Q: What does HSE06 give for Ba2MgGe2O7 (P-421m)?
A: The calculated E_gap is 5.53 eV.

Task: estimate the HSE06 result for rhombohedral Ca3TeO6 (R-3).
Answer: calculated E_gap 4.96 eV

Task: estimate the HSE06 result for hexagonal HfMoN2 (P6_3/mmc).
Answer: calculated E_gap 0.00 eV

As measured, BaO (Fm-3m) has a band gap of 3.8 eV.
Q: What does HSE06 give for B1 BaO?
A: The calculated E_gap is 3.32 eV.